1. NbO2Ti (R-3m): r2SCAN G-modulus 112 GPa, elastic modulus (E) 292 GPa
2. BaHgO2 (R-3m): G0W0 with the Bethe-Salpeter equation (from r²SCAN) theoretical Eg^opt (G0W0+BSE) 3.65 eV, lowest direct exciton energy (G0W0+BSE) 3.72 eV, theoretical exciton binding energy Eb accounted for in the optical band gap 0.96 eV
3. BeF7NaSi (R3): r2SCAN ΔEf -3.24 eV/atom
4. Na3ScSe5Zr (Cm), gap: HSE06, wavelength: 589, thickness: 500: r²SCAN with independent particles and HSE06's gap independent-particle electronic dielectric constant 6.92
5. I3RbSr (R3c): vdW-DF3-opt2 theoretical band gap 3.74 eV
6. Co2O9Pr4 (P2): r²SCAN+U average volume per atom 12.6 Å³ per atom
7. Fe2P2U (I4/mmm): PBE max. atomic moment 1.34 μB, μ0M 0.00 T, abs((N_↑ − N_↓)/(N_↑ + N_↓)) at EF 0.0 %, FM stabilisation energy against the most favourable competing order -27 meV per magnetic atom
8. Br6HgMgRb2 (P4/m): HSE06 theoretical band gap 1.93 eV
9. ThGe2O6 (P-31m): DD-r²SCANH with spin-orbit coupling theoretical band gap 7.39 eV
10. BaGaKTe5 (I4): HSE06 theoretical band gap 1.02 eV
11. RbRaZn2Sb4 (P4mm): r²SCAN+rVV10 volumetric mass density 6.07 g/cm³, cohesive energy 2.62 eV/atom, total DOS at the Fermi energy 0.289 per eV per atom
12. pyrochlore O7V2Y2: r2SCAN volumetric mass density 5.21 g/cm³, cohesive energy 6.65 eV/atom
13. Br8Mn3 (C2/m): r²SCAN+U+rVV10 net magnetic moment μ 1.18 μ_B/atom
14. LaO6Ta3 (Immm): r2SCAN ΔEf -2.88 eV/atom
15. ILa2Mn2 (P6_3/mmc): r2SCAN net magnetic moment μ 0.00 μ_B/atom
16. BaFe3MnO7 (P3): r²SCAN+U ΔEf -2.03 eV/atom
17. K2Cu2Cd(CN)6 (C2/m): PBEsol volumetric mass density 2.51 g/cm³
18. (C4H8S2)(Br2) (C2/m): r²SCAN+D4 volumetric mass density 2.11 g/cm³, energy above the convex hull of competing phases 77 meV per atom
19. BNiO3 (C2/c): r²SCAN+rVV10 (remark: the magnetic order is undecided) net magnetic moment μ 0.20 μ_B/atom
20. CoMn3O4 (I-42m): r²SCAN+U max. atomic moment 4.00 μB, μ0M 0.23 T, FM stabilisation energy against the most favourable competing order -168 meV per magnetic atom
21. CuO3Y (Pnma): r2SCAN volumetric mass density 5.92 g/cm³, cohesive energy 5.58 eV/atom
22. Th2NbVN6 (R3): r2SCAN high-frequency dielectric constant ε∞ (r2SCAN) 12.71
23. CaK4Te3 (I4/mcm): PBE average volume per atom 36.5 Å³ per atom
24. Fe7W6 μ phase: PBE volumetric mass density 14.65 g/cm³, energy above the convex hull of competing phases -3 meV per atom, cohesive energy 6.55 eV/atom, total DOS at the Fermi energy 0.94 per eV per atom
25. MnFeSiN3 (Cc): r2SCAN ΔEf -0.72 eV/atom
26. OSeZr (P-6m2): HSE06+D3 theoretical Eg^dir 0.66 eV, volumetric mass density 6.86 g/cm³, energy above the convex hull of competing phases 192 meV per atom
27. Mn3Ti3O8 (Imm2): r²SCAN+U volumetric mass density 4.44 g/cm³
28. SrYb2F6 (P-3m1): PBE average volume per atom 15.6 Å³ per atom
29. Hg3S2 (C2/m): r²SCAN+rVV10 average volume per atom 25.2 Å³ per atom
30. BaF (Fm-3m): PBE net magnetic moment μ 0.32 μ_B/atom
31. Bi3K2Pb (P6_3/mmc): r2SCAN net magnetic moment μ 0.00 μ_B/atom
32. Ac4Ba2CoIn2 (Immm): r2SCAN (remark: the magnetic order is undecided) max. atomic moment 1.47 μB, μ0M 0.00 T, abs((N_↑ − N_↓)/(N_↑ + N_↓)) at EF 0.0 %, FM stabilisation energy against the most favourable competing order -1 meV per magnetic atom